HfZrN2O in I4mm by GGA-PBEsol → enthalpy of formation -2.21 eV per atom
Al2Se2S in Cm, no. 8 by r2SCAN+D3(BJ) → enthalpy of formation -1.08 eV per atom
rubidium manganese tin sulfide Rb2MnSnS4 in I-42m, no. 121 by r2SCAN+rVV10 (remark: doubtful: it includes the strain energy of another functional's geometry) → enthalpy of formation -1.17 eV per atom
hafnium lead silicide Hf10PbSi in C2/m, no. 12 by r²SCAN → enthalpy of formation -0.09 eV per atom
MgHfNiZn intermetallic in F-43m, no. 216 by GGA-PBEsol → enthalpy of formation -0.25 eV per atom
Ba2PdGe in Amm2 by r2SCAN+SOC → enthalpy of formation -0.65 eV per atom
MnCo3Ga4 in P4/mmm by SCAN+rVV10 → enthalpy of formation -0.23 eV per atom
La6P2Se3S in C2, no. 5 by PET-OMat-S (machine-learned potential) → enthalpy of formation -1.94 eV per atom